Simulation summary

At the r²SCAN level, ScTa2Fe3 (P4/mmm) shows a ρλ figure of merit along the worst transport axis of 17.7 ×10⁻¹⁶ Ω m².
According to r2SCAN+rVV10, RbCuThS₃ (Cmcm) has a formation enthalpy of -1.7 eV/atom.
According to r2SCAN+rVV10, Ba₃CaTe₄ (Cmmm) has a pressure coefficient of the band gap dE_g/dP of -66.2 meV/GPa, a calculated volume deformation potential of the band gap a_V of 2.26 eV, a calculated volume deformation potential of the minimum direct band gap of 2.25 eV and a bulk modulus B of 34.2 GPa.
At the r²SCAN level, Ca₄Ni₃In₁₆ (P4/mmm) (remark: metallic, and in good metals electrons carry most of the heat) shows a Pugh's ductility index (B/G) of 1.99, a P-wave velocity V_P of 3.76 km/s, a speed of sound (transverse waves) of 2.06 km/s, an average speed of sound of 2.30 km/s, a characteristic Debye temperature Θ of 240 K and a minimum phonon thermal conductivity of 0.54 W m-1 K-1.
According to r²SCAN, PdPtBi₂ (P-3m1) has an EFG V_zz (Pd) of -6.86 ×10²¹ V/m², a palladium electric field gradient (EFG) asymmetry parameter of 0.00, a magnitude of C_Q(Pd) of 109 MHz, a highest nuclear quadrupole resonance frequency of palladium of 32.8 MHz, an EFG V_zz (Bi) of 3.58 ×10²¹ V/m² and a bismuth electric field gradient (EFG) asymmetry parameter of 0.00.
At the r²SCAN level, NdCo₃Ga₂ (P6/mmm) shows a largest sphere-integrated spin magnetic moment (4f moments omitted) of 1.85 Bohr magnetons.
According to r²SCAN, Ba3Ni(CN)3 (P63/m) has a Ba 5d partial density of states at the Fermi level per eV per Ba atom of 0.40, a Ni 3d partial density of states at the Fermi level per eV per Ni atom of 0.20, a C 2p partial density of states at the Fermi level per eV per C atom of 0.096 and a N 2p partial density of states at the Fermi level per eV per N atom of 0.035.
According to r²SCAN, scheelite YLF has a formation enthalpy of -4.1 eV/atom.
At the r2SCAN+rVV10 level, CrSCl (R3m) shows a shortest Cr–S bond length of 2.33 Å and a shortest Cr–Cl bond length of 2.47 Å.
According to r2SCAN+rVV10, hexagonal Bi₂Ge₂Te₅ (P-3m1) has a Bi 6s partial density of states at the Fermi level per eV per Bi atom of 0.00, a Bi 6p partial density of states at the Fermi level per eV per Bi atom of 0.11, a Ge 4s partial density of states at the Fermi level per eV per Ge atom of 0.011, a Ge 4p partial density of states at the Fermi level per eV per Ge atom of 0.033, a Te 5s partial density of states at the Fermi level per eV per Te atom of 0.010 and a Te 5p partial density of states at the Fermi level per eV per Te atom of 0.032.
At the r2SCAN+U level, KCuP3O9 (P1) shows a shortest P–O bond length of 1.48 Å, a shortest Cu–O bond length of 1.95 Å and a shortest K–O bond length of 2.71 Å.
At the r²SCAN level, MgPt9Al2 (P4/mmm) shows an EFG V_zz (Mg) of 0.19 ×10²¹ V/m², a magnesium electric field gradient (EFG) asymmetry parameter of 0.00, a magnitude of C_Q(Mg) of 0.921 MHz, a highest nuclear quadrupole resonance frequency of magnesium of 0.276 MHz, an EFG V_zz (Al) of -0.11 ×10²¹ V/m² and an aluminum electric field gradient (EFG) asymmetry parameter of 0.00.
At the r²SCAN level, NbMn₃Rh₄ (P4/mmm) shows a Re(ε) at 633 nm of 0.31 and an absorptive part ε_2 of the complex permittivity for 633 nm light of 27.
At the r2SCAN+rVV10 level, peretaite (CaSb₄O₄(SO₄)₂(OH)₂·2H₂O) shows a Pugh's ductility index (B/G) of 2.21, a P-wave velocity V_P of 4.27 km/s, a speed of sound (transverse waves) of 2.27 km/s, an average speed of sound of 2.54 km/s, a characteristic Debye temperature Θ of 332 K and a minimum phonon thermal conductivity of 0.95 W m-1 K-1.
At the HSE06 level, Y₄Si₂O₇S₃ (I4₁/amd) shows a calculated band-gap energy of 3.5 eV. As measured, it has a band gap of 3.6 eV (approximate).
At the r2SCAN+rVV10 level, K₂LiTl₃Cl₆ (C2/m) shows a formation enthalpy of -1.7 eV/atom.
At the r²SCAN level, La5Co2Zn2 (Cmce) shows a La 5d partial density of states at the Fermi level per eV per La atom of 0.71, a La 4f partial density of states at the Fermi level per eV per La atom of 0.069, a Co 3d partial density of states at the Fermi level per eV per Co atom of 0.45 and a Zn 3d partial density of states at the Fermi level per eV per Zn atom of 0.008.
At the r2SCAN+rVV10 level, CeIrI (P-3m1) shows an average Bader volume per Ce atom of 21.2 Å^3, an average Bader volume per Ir atom of 23.6 Å^3 and an average Bader volume per I atom of 48.0 Å^3.
At the r²SCAN level, CuAu2 (I4/mmm) shows a N(E_F) including spin-orbit coupling of 0.28 per eV per atom.
According to r2SCAN+rVV10, C₃H₇BaN₃O₃S₃ (P2₁/c) has a shortest O–H bond length of 0.98 Å, a shortest N–H bond length of 1.03 Å, a shortest C–N bond length of 1.32 Å, a shortest C–S bond length of 1.70 Å and a shortest Ba–O bond length of 2.78 Å.
At the r²SCAN level, RhPtCu (P3m1) shows a Re(ε) at 633 nm of -19 and an absorptive part ε_2 of the complex permittivity for 633 nm light of 23.
At the r2SCAN+rVV10 level, C9H11CuNO3 (P-1) shows a number of electrons in occupied 2p states per C atom of 2.7, a VBM-referenced center of mass of the occupied C 2p partial DOS of -5.55 eV, a number of electrons in occupied 2p states per O atom of 4.8 and a VBM-referenced center of mass of the occupied O 2p partial DOS of -3.68 eV.
At the r2SCAN+rVV10 level, BaSrSb (F-43m) shows a reflectance at 450 nm of 33 %, a reflectance at 550 nm of 24 %, a reflectance at 633 nm of 21 % and a reflectance at 650 nm of 20 %.
At the r2SCAN+rVV10 level, Ce₂SbBr₂ (P-3m1) shows a Ce-projected spin moment magnitude from a calculation with spin-orbit coupling of 1.14 Bohr magnetons.